[optB88-vdW//rev-vdW-DF2] dissociation step *CH₃CO → *CH₃ + *CO on the (0001) facet of Ru (remark: the same calculation in rev-vdW-DF2 missed its lab check): barrier height from the adsorbed reactant to the transition state = 0.96 eV